Simulation summary

| Crystal | Symmetry | System | Theory | Remark | ΔEf [eV] |
|---|---|---|---|---|---|
| orthorhombic CdO3Zn2 | Cmc2_1, No. 36 | neutral cadmium vacancy, 24-atom supercell, elemental reference states | DFT-PBEsol | - | 4.52 |
| tetragonal SeTeZn2 | P-4m2, No. 115 | neutral selenium-on-tellurium antisite, 32-atom supercell, elemental reference states | DFT-PBE | doubtful: it includes the strain energy of another functional's geometry | -0.73 |
| monoclinic CNTa2W2 | P2/m, No. 10 | neutral tungsten vacancy, 24-atom supercell, elemental reference states | DFT-r2SCAN | doubtful: it includes the strain energy of another functional's geometry | 1.42 |
| monoclinic Al2Ga4NP5 | C2, No. 5 | neutral gallium self-interstitial, 36-atom supercell, elemental reference states | DFT-PBEsol | - | 2.74 |
| orthorhombic Mo2S8TaTi | Pmm2, No. 25 | neutral molybdenum vacancy (site 2 of 2), 24-atom supercell, elemental reference states | r2SCAN+D3(BJ) | - | 5.70 |
| NaLiPt4 | F-43m | neutral Pt-on-Li antisite, 24-atom cell, from the pure elements | DFT-PBEsol | - | 2.71 |
| fluorite-type cobalt disilicide | Fm-3m, No. 225 | neutral silicon vacancy, supercell of 24 atoms, under silicon-rich conditions | BLYP | doubtful: it includes the strain energy of another functional's geometry | 1.17 |
| triclinic Cd4Hg2S3Se3 | P1, No. 1 | neutral cadmium vacancy (site 4 of 4), 24-atom supercell, elemental reference states | DFT (LDA) | - | 3.23 |
| trigonal MoSTe3W | P3m1, No. 156 | neutral tellurium self-interstitial, 24-atom supercell, elemental reference states | r2SCAN+rVV10 | - | 4.20 |
| tetragonal N5Ti4Zr | I4/m, No. 87 | neutral titanium vacancy, 30-atom supercell, elemental reference states | SevenNet-l3i5 (machine-learned potential) | - | 3.04 |
| cubic calcium hexaboride (CaB6) | Pm-3m, No. 221 | neutral boron self-interstitial, supercell of 56 atoms, under boron-rich conditions | DFT-r2SCAN | - | 3.68 |
| monoclinic Ge5N8Sn | Pm, No. 6 | neutral copper interstitial, 28-atom supercell, elemental reference states | PET-OMat-S (machine-learned potential) | - | 1.50 |
| GaAlN2 | P3m1 | neutral Ga vacancy (site 1 of 2), 32-atom cell, from the pure elements | DFT (LDA) | doubtful: it includes the strain energy of another functional's geometry | 7.97 |
| GeSi5N8 | R-3m | neutral N interstitial, 28-atom cell, from the pure elements | DFT-PBE | doubtful: it includes the strain energy of another functional's geometry | 5.78 |
| trigonal Cu4Si2Zr3 | P31m, No. 157 | neutral silicon vacancy, 27-atom supercell, elemental reference states | DFT-PBE | doubtful: it includes the strain energy of another functional's geometry | 3.09 |
| Si3GeO8 | C2 | neutral Ge-on-Si antisite (site 2 of 2), 24-atom cell, from the pure elements | optB86b-vdW | doubtful: it includes the strain energy of another functional's geometry | 3.67 |
| B1 yttrium monoselenide | - | neutral yttrium vacancy, supercell of 32 atoms, under yttrium-rich conditions | DFT-r2SCAN | doubtful | 0.45 |
| monoclinic Al4As3In2P3 | Cm, No. 8 | neutral phosphorus-on-aluminum antisite (site 3 of 4), 36-atom supercell, elemental reference states | DFT-PBEsol | - | 2.65 |
| monoclinic Ge3SiSn4 | Pm, No. 6 | neutral germanium vacancy (site 3 of 3), 32-atom supercell, elemental reference states | DFT-r2SCAN | doubtful: it includes the strain energy of another functional's geometry | 2.20 |
| zinc aluminate spinel | Fd-3m, No. 227 | neutral zinc vacancy, 28-atom supercell, elemental reference states | DFT (LDA) | doubtful: it includes the strain energy of another functional's geometry | 7.21 |
| orthorhombic Si4TaTi | F222, No. 22 | neutral silicon vacancy (10-fold site), 36-atom supercell, elemental reference states | r2SCAN+SOC | doubtful: it includes the strain energy of another functional's geometry | 2.11 |
| hexagonal silicon carbide (SiC) | P6_3mc, No. 186 | neutral silicon-on-carbon antisite (site 1 of 2), in-plane strain: +3.6% biaxial, plane: (0001), cell size: 32 atoms, μ_Si at the Si-rich limit | DFT-PBE | - | 3.02 |
| triclinic C5GeSi6 | P1, No. 1 | neutral silicon vacancy (site 4 of 6), 24-atom supercell, elemental reference states | SevenNet-0 (machine-learned potential) | - | 1.13 |
| In2AlN3 | Cm | neutral N vacancy (site 4 of 6), 24-atom cell, from the pure elements | MACE-MPA-0 (machine-learned potential) | - | 0.74 |
| trigonal C3Hf2Ti | P-3m1, No. 164 | neutral titanium vacancy, 24-atom supercell, elemental reference states | PET-MAD-S 1.6 (machine-learned potential) | - | 9.54 |
| hexagonal C2SiTi | P6_3mc, No. 186 | neutral carbon-on-silicon antisite, 32-atom supercell, elemental reference states | DFT-PBEsol | - | 4.69 |
| monoclinic Ge2SiSn | Pm, No. 6 | neutral silicon self-interstitial, 24-atom supercell, elemental reference states | DFT-PBE | - | 2.45 |
| trigonal Ga4SSe2Te | P3m1, No. 156 | neutral gallium self-interstitial, 32-atom supercell, elemental reference states | PBEsol+D3(BJ) | doubtful: it includes the strain energy of another functional's geometry | 0.91 |
| orthorhombic MoNb | Cmmm, No. 65 | neutral niobium-on-molybdenum antisite, in-plane strain: -1.5% biaxial, plane: (100), cell size: 32 atoms, μ_Nb at the Nb-rich limit | optB88-vdW | doubtful: it includes the strain energy of another functional's geometry | 0.22 |
| monoclinic In5P3Sb2 | Cm, No. 8 | neutral phosphorus-on-indium antisite (site 5 of 5), 30-atom supercell, elemental reference states | PBEsol+D3(BJ) | doubtful: it includes the strain energy of another functional's geometry | 2.31 |
| tetragonal As2CaCo2 | I4/mmm, No. 139 | neutral cobalt vacancy, 25-atom supercell, elemental reference states | RPBE | doubtful: it includes the strain energy of another functional's geometry | -0.12 |
| trigonal CGeSiSn | P3m1, No. 156 | neutral tin self-interstitial, 36-atom supercell, elemental reference states | PET-OMat-S (machine-learned potential) | - | 4.40 |